Calculated properties

- trigonal CoNi2Ga6 (P-3m1, no. 164), neutral Co antisite on the Ni site, 36-atom cell: DFT (r2SCAN) density of states within about 0.4 eV of the Fermi level 0.498 states/eV per atom